Nb substituting for V in Ta2V3Mo (R-3m) (1 in 12) was studied in rMS-RPBEl (remark: doubtful: the average over energy may be far from the value at the Fermi level itself, and can even change the other way), where its mean density of states in a window of roughly ±0.4 eV centred on EF equals 0.713 states/eV per atom. The (100) surface of La4Sn2O (I4/mmm) (12.1 Å film) was studied in HSE12s, where its electron work function equals 2.8 eV. Within HSE06, MgO8Cl2 (P21/c) is found to have a calculated max. energy gap near EF of 7.952 eV and a calculated energy of the lowest unoccupied state relative to the highest occupied state of 7.952 eV. A substitutional N impurity at the O site (N_O) (site 2 of 4) in Cs2Li2TiO4 (#2) (1 out of 16) was studied in HSE06, where its calculated energy of the lowest unoccupied state relative to the highest occupied state equals 2.307 eV, its net spin magnetization integrated over the cell equals 1 Bohr magnetons and its maximum spin magnetic moment on a single atom equals 0.671 Bohr magnetons.